Computed values

Y₂Ge (space group No. 63) by r2SCAN meta-GGA => magnetic moment 0.00 μB per atom
Cs3Sr2CeSe6 (space group C2/m) by r2SCAN+rVV10 => magnetic moment 0.08 μB per atom
WFe₂Ir (space group No. 119) by r2SCAN meta-GGA => magnetic moment 1.09 μB per atom
Zn2MnSbO6 (space group P21/m) by r2SCAN+U => magnetic moment 0.00 μB per atom
Sc₂GaC (space group No. 15) by r2SCAN meta-GGA => magnetic moment 0.00 μB per atom
Eu2YTaO6 (space group P21/c) by r2SCAN meta-GGA => magnetic moment 0.00 μB per atom
CsRbCo2Br8 (space group P-1) by r2SCAN+U+rVV10 => magnetic moment 0.00 μB per atom
Sr₄NiO₆ (space group No. 167) by r2SCAN+U => magnetic moment 0.00 μB per atom
MgMnGa₂O₆ (space group No. 146) by r2SCAN+U => magnetic moment 0.00 μB per atom
NiRuRhIr (space group R3m) by r2SCAN meta-GGA => magnetic moment 0.00 μB per atom
Rb₂K₃PuO₆ (space group No. 12) by r2SCAN meta-GGA => magnetic moment 0.08 μB per atom
Ca₃Fe₂O₅Cl₂ (space group No. 139) by r2SCAN+U+rVV10 => magnetic moment 0.00 μB per atom
MgCo₃Ga₂ (space group No. 123) by r2SCAN meta-GGA => magnetic moment 0.00 μB per atom
CuMnSe₂ (space group No. 115) by r2SCAN meta-GGA => magnetic moment 1.00 μB per atom
CsNi(CN)₂Br (space group No. 139) by r2SCAN meta-GGA => magnetic moment 0.00 μB per atom
NbMnB₄ (space group No. 55) by r2SCAN meta-GGA => magnetic moment 0.00 μB per atom
LiPuO₂(AsO₄) (space group No. 2) by r2SCAN meta-GGA => magnetic moment 0.22 μB per atom
Ba₂Sr₆Ag (space group No. 225) by r2SCAN meta-GGA => magnetic moment 0.04 μB per atom
Ti₃Mn₅P₄ (space group No. 6) by r2SCAN meta-GGA => magnetic moment 0.27 μB per atom
Zr3Ga (space group Pm-3n) by r2SCAN meta-GGA => magnetic moment 0.07 μB per atom
Rb3NpO4(OH)2·3H2O (space group C2/c) by r2SCAN meta-GGA => magnetic moment 0.00 μB per atom
Ba₂ScSnO₆ (space group No. 225) by r2SCAN meta-GGA => magnetic moment 0.10 μB per atom
Pu3HfO7 (space group Cmcm) by r2SCAN+U => magnetic moment 0.00 μB per atom
Y₇Cu₂Te₂ (space group No. 44) by r2SCAN meta-GGA => magnetic moment 0.00 μB per atom